Calculated properties

With DFT-HSE06, we obtain for a silicon-for-aluminum substitution (Si_Al) in zinc-blende AlAs (space group F-43m) (in its lowest form at each charge) (remark: not checked against measurements) a ΔE_form at ε_vol = -1.5% (hydrostatic), q = +1, EF at VBM of -30 meV, a ΔE_form at ε_vol = +1.5% (hydrostatic), q = +1, EF at VBM of 30 meV, a strain-induced shift in formation energy under -2% in-plane biaxial strain on (001), q = +1, EF = E_VBM of 34 meV, a strain-induced shift in formation energy under +2% in-plane biaxial strain on (001), q = +1, EF = E_VBM of 170 meV, a strain-induced shift in formation energy for charge state q = +1 with EF at the valence band maximum, uniaxial stress along [110], ε = -1% of 51 meV and a strain-induced shift in formation energy for charge state q = +1 with EF at the valence band maximum, uniaxial stress along [110], ε = +1% of 42 meV. With DFT-HSE06, we obtain for Rh on Al's site in alpha-Al2O3 (space group R-3c) (in its lowest form at each charge) (remark: the supercell may bias an open shell's anisotropy; not checked against measurements) a ΔE_form at ε_vol = -1.5% (hydrostatic), q = +1, EF at VBM of 130 meV, a ΔE_form at ε_vol = +1.5% (hydrostatic), q = +1, EF at VBM of -124 meV, a strain-induced shift in formation energy under -2% in-plane biaxial strain on (001), q = +1, EF = E_VBM of 324 meV, a strain-induced shift in formation energy under +2% in-plane biaxial strain on (001), q = +1, EF = E_VBM of -111 meV, an E_form(ε = -1%) − E_form(ε = 0), uniaxial σ ∥ [100], q = +1, EF = EV, lowest-energy orientation of 54 meV and an E_form(ε = +1%) − E_form(ε = 0), uniaxial σ ∥ [100], q = +1, EF = EV, lowest-energy orientation of -27 meV. With DFT-HSE06, we obtain for niobium in an interstitial position (Nb_i) in diamond cubic Si (in its lowest form at each charge) a ΔE_form at ε_vol = -1.5% (hydrostatic), q = +2, EF at VBM of 114 meV, a ΔE_form at ε_vol = +1.5% (hydrostatic), q = +2, EF at VBM of -108 meV, a ΔEf at -2% biaxial strain in the (001) plane, lowest-energy defect orientation, q = +2, EF = E_VBM of 382 meV, a ΔEf at +2% biaxial strain in the (001) plane, lowest-energy defect orientation, q = +2, EF = E_VBM of 156 meV, an E_form(ε = -1%) − E_form(ε = 0), uniaxial σ ∥ [110], q = +2, EF = EV, lowest-energy orientation of 190 meV and an E_form(ε = +1%) − E_form(ε = 0), uniaxial σ ∥ [110], q = +2, EF = EV, lowest-energy orientation of 34 meV. Calculations on a vacancy–silicon defect pair (V_O–Si_Zr) in baddeleyite (O2Zr) (in its lowest form at each charge) with DFT-HSE06 (remark: not checked against measurements) yield a ΔE_form at ε_vol = -1.5% (hydrostatic), q = +2, EF at VBM of -39 meV, a ΔE_form at ε_vol = +1.5% (hydrostatic), q = +2, EF at VBM of -5 meV, a strain-induced shift in formation energy under -2% in-plane biaxial strain on (001), q = +2, EF = E_VBM of -642 meV, a strain-induced shift in formation energy under +2% in-plane biaxial strain on (001), q = +2, EF = E_VBM of 186 meV, a strain-induced shift in formation energy for charge state q = +2 with EF at the valence band maximum, uniaxial stress along [100], ε = -1% of -72 meV and a strain-induced shift in formation energy for charge state q = +2 with EF at the valence band maximum, uniaxial stress along [100], ε = +1% of 58 meV. With DFT-PBEsol, we obtain for a phosphorus-for-nickel substitution (P_Ni) in MnP-type NiSi (space group Pnma) (remark: not checked against measurements) a formation energy change ΔE_form for a -1.5% hydrostatic change in cell volume of 132 meV, a formation energy change ΔE_form for a +1.5% hydrostatic change in cell volume of -131 meV, a formation energy relative to the unstrained crystal at -2% biaxial strain in the (001) plane of -55 meV, a ΔEf at -1% strain under uniaxial stress along [100] of -72 meV and a ΔEf at +1% strain under uniaxial stress along [100] of 66 meV. Calculations on interstitial O in wurtzite AlN (space group P63mc) (in its lowest form at each charge) with DFT-HSE06 (remark: the same atoms are lower as another defect; not checked against measurements) yield a ΔE_form at ε_vol = -1.5% (hydrostatic), q = +1, EF at VBM of 214 meV, a ΔE_form at ε_vol = +1.5% (hydrostatic), q = +1, EF at VBM of -207 meV, a strain-induced shift in formation energy under -2% in-plane biaxial strain on (001), q = +1, EF = E_VBM of 275 meV, a strain-induced shift in formation energy under +2% in-plane biaxial strain on (001), q = +1, EF = E_VBM of -279 meV, an E_form(ε = -1%) − E_form(ε = 0), uniaxial σ ∥ [100], q = +1, EF = EV, lowest-energy orientation of -2 meV and an E_form(ε = +1%) − E_form(ε = 0), uniaxial σ ∥ [100], q = +1, EF = EV, lowest-energy orientation of -72 meV. With DFT-HSE06, we obtain for Ge on Ga's site next to a vacancy of Ga in beta-Ga2O3 (space group C2/m) (in its lowest form at each charge) (remark: the supercell may bias an open shell's anisotropy; not checked against measurements) a change in defect formation energy at -1.5% volumetric strain under hydrostatic deformation, charge state 0 of -112 meV, a change in defect formation energy at +1.5% volumetric strain under hydrostatic deformation, charge state 0 of 94 meV, a change in defect formation energy at -2% biaxial strain in the (001) plane for charge state 0 of -483 meV, a change in defect formation energy at +2% biaxial strain in the (001) plane for charge state 0 of 465 meV, a ΔEf (q = 0) at -1% strain under uniaxial stress along [100] of -6 meV and a ΔEf (q = 0) at +1% strain under uniaxial stress along [100] of 5 meV. Calculations on a germanium self-interstitial (Ge_i) in diamond-cubic Ge (in its lowest form at each charge) with DFT-HSE06 yield a change in defect formation energy at -1.5% volumetric strain under hydrostatic deformation, charge state 0 of 162 meV, a change in defect formation energy at +1.5% volumetric strain under hydrostatic deformation, charge state 0 of -157 meV, a ΔEf at -2% biaxial strain in the (001) plane, lowest-energy defect orientation, q = 0 of 244 meV, a ΔEf at +2% biaxial strain in the (001) plane, lowest-energy defect orientation, q = 0 of -338 meV, a change in defect formation energy at -1% strain under uniaxial stress along [110] for charge state 0, most favorable orientation of 39 meV and a change in defect formation energy at +1% strain under uniaxial stress along [110] for charge state 0, most favorable orientation of -120 meV. With DFT-PBEsol, we obtain for a phosphorus-for-titanium substitution (P_Ti) in osbornite (NTi) (remark: not checked against measurements) a formation energy change ΔE_form for a -1.5% hydrostatic change in cell volume of -57 meV, a formation energy change ΔE_form for a +1.5% hydrostatic change in cell volume of 49 meV, a formation energy relative to the unstrained crystal at -2% biaxial strain in the (001) plane of -156 meV, a formation energy relative to the unstrained crystal at +2% biaxial strain in the (001) plane of 76 meV, a ΔEf at -1% strain under uniaxial stress along [100] of -28 meV and a ΔEf at +1% strain under uniaxial stress along [100] of 20 meV. Calculations on an iron-for-indium substitution (Fe_In) in bixbyite In2O3 (in its lowest form at each charge) with DFT-HSE06 (remark: the supercell may bias an open shell's anisotropy; not checked against measurements) yield a ΔE_form at ε_vol = -1.5% (hydrostatic), q = +2, EF at VBM of -143 meV, a ΔE_form at ε_vol = +1.5% (hydrostatic), q = +2, EF at VBM of 132 meV, a ΔEf at -2% biaxial strain in the (001) plane, lowest-energy defect orientation, q = +2, EF = E_VBM of -134 meV, a ΔEf at +2% biaxial strain in the (001) plane, lowest-energy defect orientation, q = +2, EF = E_VBM of 226 meV, an E_form(ε = -1%) − E_form(ε = 0), uniaxial σ ∥ [110], q = +2, EF = EV, lowest-energy orientation of -50 meV and an E_form(ε = +1%) − E_form(ε = 0), uniaxial σ ∥ [110], q = +2, EF = EV, lowest-energy orientation of 8 meV. With DFT-HSE06, we obtain for an oxygen–oxygen defect pair (O_i–O_i) in alpha-quartz O2Si (in its lowest form at each charge) (remark: the supercell may bias an open shell's anisotropy; not checked against measurements) a ΔE_form at ε_vol = -1.5% (hydrostatic), q = -1, EF at VBM of 131 meV, a ΔE_form at ε_vol = +1.5% (hydrostatic), q = -1, EF at VBM of -126 meV, a strain-induced shift in formation energy under -2% in-plane biaxial strain on (001), q = -1, EF = E_VBM of 359 meV, a strain-induced shift in formation energy under +2% in-plane biaxial strain on (001), q = -1, EF = E_VBM of -336 meV, an E_form(ε = -1%) − E_form(ε = 0), uniaxial σ ∥ [100], q = -1, EF = EV, lowest-energy orientation of 64 meV and an E_form(ε = +1%) − E_form(ε = 0), uniaxial σ ∥ [100], q = -1, EF = EV, lowest-energy orientation of -120 meV. Calculations on a nitrogen–magnesium defect pair (N_O–Mg_Hf) in monoclinic HfO2 (in its lowest form at each charge) with DFT-HSE06 (remark: the supercell may bias an open shell's anisotropy; not checked against measurements) yield a change in defect formation energy at -1.5% volumetric strain under hydrostatic deformation, charge state 0 of 24 meV, a change in defect formation energy at +1.5% volumetric strain under hydrostatic deformation, charge state 0 of -5 meV, a change in defect formation energy at -2% biaxial strain in the (001) plane for charge state 0 of -19 meV, a change in defect formation energy at +2% biaxial strain in the (001) plane for charge state 0 of -60 meV, a ΔEf (q = 0) at -1% strain under uniaxial stress along [100] of 39 meV and a ΔEf (q = 0) at +1% strain under uniaxial stress along [100] of -37 meV. With DFT-HSE06, we obtain for an oxygen–aluminum defect pair (O_i–Al_La) in hexagonal La2O3 (space group P-3m1) (in its lowest form at each charge) (remark: not checked against measurements) a ΔE_form at ε_vol = -1.5% (hydrostatic), q = -2, EF at VBM of 50 meV, a ΔE_form at ε_vol = +1.5% (hydrostatic), q = -2, EF at VBM of -81 meV, a strain-induced shift in formation energy under -2% in-plane biaxial strain on (001), q = -2, EF = E_VBM of -284 meV, a strain-induced shift in formation energy under +2% in-plane biaxial strain on (001), q = -2, EF = E_VBM of -59 meV, an E_form(ε = -1%) − E_form(ε = 0), uniaxial σ ∥ [100], q = -2, EF = EV, lowest-energy orientation of -104 meV and an E_form(ε = +1%) − E_form(ε = 0), uniaxial σ ∥ [100], q = -2, EF = EV, lowest-energy orientation of -64 meV. Calculations on lithium in an interstitial position (Li_i) in wurtzite OZn (space group P63mc) (in its lowest form at each charge) with DFT-HSE06 (remark: not checked against measurements) yield a ΔE_form at ε_vol = -1.5% (hydrostatic), q = +1, EF at VBM of 82 meV, a ΔE_form at ε_vol = +1.5% (hydrostatic), q = +1, EF at VBM of -81 meV, a strain-induced shift in formation energy under -2% in-plane biaxial strain on (001), q = +1, EF = E_VBM of 144 meV, a strain-induced shift in formation energy under +2% in-plane biaxial strain on (001), q = +1, EF = E_VBM of -138 meV, a strain-induced shift in formation energy for charge state q = +1 with EF at the valence band maximum, uniaxial stress along [100], ε = -1% of 37 meV and a strain-induced shift in formation energy for charge state q = +1 with EF at the valence band maximum, uniaxial stress along [100], ε = +1% of -4 meV. With DFT-HSE06, we obtain for a nitrogen–lithium defect pair (N_O–Li_Zn) in monoclinic GaInO4Zn (space group P2/m) (with its cations ordered, in its lowest form at each charge) (remark: the supercell may bias an open shell's anisotropy; not checked against measurements) a ΔE_form at ε_vol = -1.5% (hydrostatic), q = -1, EF at VBM of -21 meV, a ΔE_form at ε_vol = +1.5% (hydrostatic), q = -1, EF at VBM of 10 meV, a strain-induced shift in formation energy under -2% in-plane biaxial strain on (001), q = -1, EF = E_VBM of 107 meV, a strain-induced shift in formation energy under +2% in-plane biaxial strain on (001), q = -1, EF = E_VBM of -100 meV, a strain-induced shift in formation energy for charge state q = -1 with EF at the valence band maximum, uniaxial stress along [100], ε = -1% of 8 meV and a strain-induced shift in formation energy for charge state q = -1 with EF at the valence band maximum, uniaxial stress along [100], ε = +1% of -8 meV. Calculations on hydrogen in an interstitial position (H_i) in cubic AsB (space group F-43m) (in its lowest form at each charge) with DFT-HSE06 (remark: not checked against measurements) yield a ΔE_form at ε_vol = -1.5% (hydrostatic), q = -1, EF at VBM of 87 meV, a ΔE_form at ε_vol = +1.5% (hydrostatic), q = -1, EF at VBM of -87 meV, a ΔEf at -2% biaxial strain in the (001) plane, lowest-energy defect orientation, q = -1, EF = E_VBM of 58 meV, a ΔEf at +2% biaxial strain in the (001) plane, lowest-energy defect orientation, q = -1, EF = E_VBM of -380 meV, an E_form(ε = -1%) − E_form(ε = 0), uniaxial σ ∥ [110], q = -1, EF = EV, lowest-energy orientation of -52 meV and an E_form(ε = +1%) − E_form(ε = 0), uniaxial σ ∥ [110], q = -1, EF = EV, lowest-energy orientation of -119 meV. Calculations on Au on Hf's site in HfZrO4 (space group Pc) (an ordered alloy, in its lowest form at each charge) with DFT-HSE06 (remark: the supercell may bias an open shell's anisotropy; not checked against measurements) yield a change in defect formation energy at -1.5% volumetric strain under hydrostatic deformation, charge state 0 of 26 meV, a change in defect formation energy at +1.5% volumetric strain under hydrostatic deformation, charge state 0 of -29 meV, a change in defect formation energy at -2% biaxial strain in the (001) plane for charge state 0 of -56 meV, a change in defect formation energy at +2% biaxial strain in the (001) plane for charge state 0 of 8 meV, a ΔEf (q = 0) at -1% strain under uniaxial stress along [100] of 16 meV and a ΔEf (q = 0) at +1% strain under uniaxial stress along [100] of -19 meV. Calculations on hydrogen in an interstitial position (H_i) in zinc-blende TeZn (in its lowest form at each charge) with DFT-HSE06 (remark: not checked against measurements) yield a ΔE_form at ε_vol = -1.5% (hydrostatic), q = -1, EF at VBM of 18 meV, a ΔE_form at ε_vol = +1.5% (hydrostatic), q = -1, EF at VBM of -23 meV, a ΔEf at -2% biaxial strain in the (001) plane, lowest-energy defect orientation, q = -1, EF = E_VBM of -50 meV, a ΔEf at +2% biaxial strain in the (001) plane, lowest-energy defect orientation, q = -1, EF = E_VBM of -132 meV, an E_form(ε = -1%) − E_form(ε = 0), uniaxial σ ∥ [110], q = -1, EF = EV, lowest-energy orientation of -56 meV and an E_form(ε = +1%) − E_form(ε = 0), uniaxial σ ∥ [110], q = -1, EF = EV, lowest-energy orientation of -35 meV. Calculations on a manganese-for-magnesium substitution (Mn_Mg) in cubic MgO (space group Fm-3m) (in its lowest form at each charge) with DFT-HSE06 (remark: the supercell may bias an open shell's anisotropy; not checked against measurements) yield a ΔE_form at ε_vol = -1.5% (hydrostatic), q = +2, EF at VBM of 7 meV, a ΔE_form at ε_vol = +1.5% (hydrostatic), q = +2, EF at VBM of -7 meV, a ΔEf at -2% biaxial strain in the (001) plane, lowest-energy defect orientation, q = +2, EF = E_VBM of 98 meV, a ΔEf at +2% biaxial strain in the (001) plane, lowest-energy defect orientation, q = +2, EF = E_VBM of 25 meV, an E_form(ε = -1%) − E_form(ε = 0), uniaxial σ ∥ [110], q = +2, EF = EV, lowest-energy orientation of 67 meV and an E_form(ε = +1%) − E_form(ε = 0), uniaxial σ ∥ [110], q = +2, EF = EV, lowest-energy orientation of 86 meV. Calculations on an indium-for-aluminum substitution (In_Al) in B2 AlNi with DFT-PBEsol (remark: not checked against measurements) yield a formation energy change ΔE_form for a -1.5% hydrostatic change in cell volume of 114 meV, a formation energy change ΔE_form for a +1.5% hydrostatic change in cell volume of -109 meV, a formation energy relative to the unstrained crystal at -2% biaxial strain in the (001) plane of 106 meV, a formation energy relative to the unstrained crystal at +2% biaxial strain in the (001) plane of -100 meV, a ΔEf at -1% strain under uniaxial stress along [100] of 16 meV and a ΔEf at +1% strain under uniaxial stress along [100] of -16 meV. Calculations on a chromium-for-silicon substitution (Cr_Si) in beta-N4Si3 (space group P63/m) (in its lowest form at each charge) with DFT-HSE06 (remark: the supercell may bias an open shell's anisotropy; not checked against measurements) yield a ΔE_form at ε_vol = -1.5% (hydrostatic), q = -2, EF at VBM of 274 meV, a ΔE_form at ε_vol = +1.5% (hydrostatic), q = -2, EF at VBM of -275 meV, a strain-induced shift in formation energy under -2% in-plane biaxial strain on (001), q = -2, EF = E_VBM of 452 meV, a strain-induced shift in formation energy under +2% in-plane biaxial strain on (001), q = -2, EF = E_VBM of -553 meV, an E_form(ε = -1%) − E_form(ε = 0), uniaxial σ ∥ [100], q = -2, EF = EV, lowest-energy orientation of 0 meV and an E_form(ε = +1%) − E_form(ε = 0), uniaxial σ ∥ [100], q = -2, EF = EV, lowest-energy orientation of -120 meV. With DFT-PBEsol, we obtain for an iridium substitutional (Ir_Ti) in α-Ti (remark: this method missed its lab check) a formation energy change ΔE_form for a -1.5% hydrostatic change in cell volume of -53 meV, a formation energy change ΔE_form for a +1.5% hydrostatic change in cell volume of 51 meV, a formation energy relative to the unstrained crystal at -2% biaxial strain in the (001) plane of -83 meV, a formation energy relative to the unstrained crystal at +2% biaxial strain in the (001) plane of 26 meV, a change in defect formation energy at -1% strain under uniaxial stress along [100], most favorable orientation of -56 meV and a change in defect formation energy at +1% strain under uniaxial stress along [100], most favorable orientation of -71 meV. Calculations on a manganese substitutional (Mn_Ta) in cubic Ta (space group Im-3m) with DFT-PBEsol (remark: this method missed its lab check) yield a formation energy change ΔE_form for a -1.5% hydrostatic change in cell volume of -143 meV, a formation energy change ΔE_form for a +1.5% hydrostatic change in cell volume of 137 meV, a formation energy relative to the unstrained crystal at -2% biaxial strain in the (110) plane of -209 meV, a formation energy relative to the unstrained crystal at +2% biaxial strain in the (110) plane of 146 meV, a ΔEf at -1% strain under uniaxial stress along [100] of -25 meV and a ΔEf at +1% strain under uniaxial stress along [100] of 24 meV. With DFT-PBEsol, we obtain for a chromium-for-titanium substitution (Cr_Ti) in rock-salt CTi (remark: not checked against measurements) a formation energy change ΔE_form for a -1.5% hydrostatic change in cell volume of -104 meV, a formation energy change ΔE_form for a +1.5% hydrostatic change in cell volume of 100 meV, a formation energy relative to the unstrained crystal at -2% biaxial strain in the (001) plane of -233 meV, a ΔEf at -1% strain under uniaxial stress along [100] of -46 meV and a ΔEf at +1% strain under uniaxial stress along [100] of 40 meV. Calculations on In on Si's site in NiSi2 (space group Fm-3m) with DFT-PBEsol (remark: not checked against measurements) yield a formation energy change ΔE_form for a -1.5% hydrostatic change in cell volume of 128 meV, a formation energy change ΔE_form for a +1.5% hydrostatic change in cell volume of -124 meV, a formation energy relative to the unstrained crystal at -2% biaxial strain in the (001) plane of 124 meV, a formation energy relative to the unstrained crystal at +2% biaxial strain in the (001) plane of -55 meV, a ΔEf at -1% strain under uniaxial stress along [100] of 18 meV and a ΔEf at +1% strain under uniaxial stress along [100] of -10 meV. Calculations on Ti on Ga's site in CuAu-I ordered InGaAs2 (space group P-4m2) (an ordered alloy, in its lowest form at each charge) with DFT-HSE06 (remark: not checked against measurements) yield a ΔE_form at ε_vol = -1.5% (hydrostatic), q = +1, EF at VBM of 26 meV, a ΔE_form at ε_vol = +1.5% (hydrostatic), q = +1, EF at VBM of -25 meV, a strain-induced shift in formation energy under -2% in-plane biaxial strain on (001), q = +1, EF = E_VBM of 133 meV, a strain-induced shift in formation energy under +2% in-plane biaxial strain on (001), q = +1, EF = E_VBM of -100 meV, a strain-induced shift in formation energy, uniaxial stress along tetragonal [100], -1% strain, q = +1, EF = E_VBM of 70 meV and a strain-induced shift in formation energy, uniaxial stress along tetragonal [100], +1% strain, q = +1, EF = E_VBM of 1 meV. Calculations on N on O's site next to interstitial H in anatase TiO2 (space group I41/amd) (in its lowest form at each charge) with DFT-HSE06 (remark: not checked against measurements) yield a change in defect formation energy at -1.5% volumetric strain under hydrostatic deformation, charge state 0 of 45 meV, a change in defect formation energy at +1.5% volumetric strain under hydrostatic deformation, charge state 0 of -46 meV, a change in defect formation energy at -2% biaxial strain in the (001) plane for charge state 0 of 60 meV, a change in defect formation energy at +2% biaxial strain in the (001) plane for charge state 0 of -84 meV, a change in defect formation energy at -1% strain under uniaxial stress along [100] for charge state 0, most favorable orientation of -3 meV and a change in defect formation energy at +1% strain under uniaxial stress along [100] for charge state 0, most favorable orientation of -34 meV. With DFT-HSE06, we obtain for Zn replacing B in c-BN (most stable configuration of each charge state) (remark: not checked against measurements) a ΔE_form at ε_vol = -1.5% (hydrostatic), q = +1, EF at VBM of 364 meV, a ΔE_form at ε_vol = +1.5% (hydrostatic), q = +1, EF at VBM of -355 meV, a ΔEf at -2% biaxial strain in the (001) plane, lowest-energy defect orientation, q = +1, EF = E_VBM of 711 meV, an E_form(ε = -1%) − E_form(ε = 0), uniaxial σ ∥ [110], q = +1, EF = EV, lowest-energy orientation of 208 meV and an E_form(ε = +1%) − E_form(ε = 0), uniaxial σ ∥ [110], q = +1, EF = EV, lowest-energy orientation of -198 meV. With DFT-PBEsol, we obtain for Nb on Co's site in B20 CoSi (space group P213) (remark: not checked against measurements) a formation energy change ΔE_form for a -1.5% hydrostatic change in cell volume of 299 meV, a formation energy change ΔE_form for a +1.5% hydrostatic change in cell volume of -289 meV, a formation energy relative to the unstrained crystal at -2% biaxial strain in the (001) plane of 480 meV, a formation energy relative to the unstrained crystal at +2% biaxial strain in the (001) plane of -472 meV, a ΔEf at -1% strain under uniaxial stress along [100] of 84 meV and a ΔEf at +1% strain under uniaxial stress along [100] of -86 meV. With DFT-HSE06, we obtain for hydrogen in an interstitial position (H_i) in zinc-blende InP (in its lowest form at each charge) a ΔE_form at ε_vol = -1.5% (hydrostatic), q = +1, EF at VBM of 94 meV, a ΔE_form at ε_vol = +1.5% (hydrostatic), q = +1, EF at VBM of -91 meV, a ΔEf at -2% biaxial strain in the (001) plane, lowest-energy defect orientation, q = +1, EF = E_VBM of 171 meV, a ΔEf at +2% biaxial strain in the (001) plane, lowest-energy defect orientation, q = +1, EF = E_VBM of 1 meV, an E_form(ε = -1%) − E_form(ε = 0), uniaxial σ ∥ [110], q = +1, EF = EV, lowest-energy orientation of 69 meV and an E_form(ε = +1%) − E_form(ε = 0), uniaxial σ ∥ [110], q = +1, EF = EV, lowest-energy orientation of -10 meV. Calculations on a silicon-for-yttrium substitution (Si_Y) in bixbyite O3Y2 (in its lowest form at each charge) with DFT-HSE06 (remark: not checked against measurements) yield a ΔE_form at ε_vol = -1.5% (hydrostatic), q = -1, EF at VBM of -9 meV, a ΔE_form at ε_vol = +1.5% (hydrostatic), q = -1, EF at VBM of -1 meV, a ΔEf at -2% biaxial strain in the (001) plane, lowest-energy defect orientation, q = -1, EF = E_VBM of -101 meV, a ΔEf at +2% biaxial strain in the (001) plane, lowest-energy defect orientation, q = -1, EF = E_VBM of -110 meV, an E_form(ε = -1%) − E_form(ε = 0), uniaxial σ ∥ [110], q = -1, EF = EV, lowest-energy orientation of -93 meV and an E_form(ε = +1%) − E_form(ε = 0), uniaxial σ ∥ [110], q = -1, EF = EV, lowest-energy orientation of -80 meV. With RPBE, we obtain for a hafnium substitutional (Hf_Co) in hcp Co (remark: this method missed its lab check) a formation energy change ΔE_form for a -1.5% hydrostatic change in cell volume of 173 meV, a formation energy change ΔE_form for a +1.5% hydrostatic change in cell volume of -168 meV, a formation energy relative to the unstrained crystal at -2% biaxial strain in the (001) plane of 310 meV, a formation energy relative to the unstrained crystal at +2% biaxial strain in the (001) plane of -292 meV, a ΔEf at -1% strain under uniaxial stress along [100] of 43 meV and a ΔEf at +1% strain under uniaxial stress along [100] of -42 meV.